Task: estimate the r2SCAN result for SrNi$_{2}$Ir (space group R3m).
Answer: imaginary part of the interband dielectric function at 0.5 eV 59, imaginary part of the interband dielectric function at 0.75 eV 44, imaginary part of the interband dielectric function at 1 eV 38, imaginary part of the interband dielectric function at 1.25 eV 38, imaginary part of the interband dielectric function at 1.5 eV 33 and imaginary part of the interband dielectric function at 2 eV 14

Task: estimate the r2SCAN result for ordered W$_{0.2}$Mo$_{0.8}$ (space group C2/m).
Answer: imaginary part of the interband dielectric function at 3 eV 24 and imaginary part of the interband dielectric function at 5 eV 25

Q: What does r2SCAN give for Sc$_{4}$AlN$_{3}$ (space group P6$_{3}$/mmc)?
A: The imaginary part of the interband dielectric function at 0.5 eV is 8.3, the imaginary part of the interband dielectric function at 0.75 eV is 21, the imaginary part of the interband dielectric function at 1 eV is 19, the imaginary part of the interband dielectric function at 1.25 eV is 19, the imaginary part of the interband dielectric function at 1.5 eV is 13 and the imaginary part of the interband dielectric function at 2 eV is 6.9.

Task: estimate the r2SCAN result for RuAl$_{5}$ (space group I4/mcm).
Answer: imaginary part of the interband dielectric function at 0.5 eV 48, imaginary part of the interband dielectric function at 0.75 eV 26, imaginary part of the interband dielectric function at 1 eV 19, imaginary part of the interband dielectric function at 1.25 eV 23, imaginary part of the interband dielectric function at 1.5 eV 20 and imaginary part of the interband dielectric function at 2 eV 21